Task: estimate the r²SCAN molecular dynamics result for the recoil ejection of S from the surface of monolayer of WS2 (kick 25° from the outward normal at a random open azimuth to the S atom, which has 3 S-W bonds to the surface and is outermost, 1.39 nm² cell at 0 K, one trajectory after a recoil of 6.614 eV).
Answer: force pulling the S back (at 10.34 fs) 4.30 eV/Å, force pulling the S back (at 21.75 fs) 3.74 eV/Å, force pulling the S back (at 43.32 fs) 1.53 eV/Å, force pulling the S back (at 77.3 fs) 0.22 eV/Å, force pulling the S back (at 124.01 fs) 0.10 eV/Å and force pulling the S back (at 174.97 fs) 0.11 eV/Å